{"compound": "Nb3VCr2Co2", "space_group": "Cmcm", "method": "PET-OMat-S (machine-learned potential)", "formation energy from the elements [eV/atom]": 0.0}
{"compound": "LaP2", "space_group": "Fm-3m", "method": "MACE-MPA-0 (machine-learned potential)", "formation energy from the elements [eV/atom]": -0.3}